Calculated properties

crystal, case, functional, remark, energy of the crystal that it was cut from relative to the bulk monoclinic (P21/c) phase [meV per cation]
free-standing (112) slab of tetragonal (P42/nmc) Hf0.5Zr0.5O2 with 8 cation layers, "indexed on a 3.6 × 3.6 × 5.2 Å cell, Hf and Zr in alternate planes, with 3 × (O added as a peroxide) on each face per 37 Å² cell", one-shot HSE06 on r2SCAN+rVV10 orbitals and geometries, not checked against measurements, 125.9